Calculated properties

[LAK ΔSCF on r2SCAN geometries] amorphous-phase InGaZnO4, Zn atom (with a share of the trapped electrons; neighbours O at 2.08, 2.08, 2.08 and 2.30 Å; nearest metal Zn at 2.53 Å; 1.79 Å from the defect) at an O vacancy holding one H (charge -1; as H on metal; the missing O was bonded to 3 In and 1 Zn; nearest metals Zn at 1.5 Å, Zn at 1.7 Å, Zn at 1.8 Å, Zn at 2.4 Å and Zn at 3.2 Å) (remark: not checked against measurements; a learned potential made the glass; metals trap two of the electrons, and in HSE06 such forms are almost never as stable as charge +1; includes a lasting rearrangement of the glass; without the cell's charged background, about 0.2 eV higher per unit of positive charge): Zn 2p XPS binding energy shift vs. the mean over Zn atoms in the defect-free film = -0.05 eV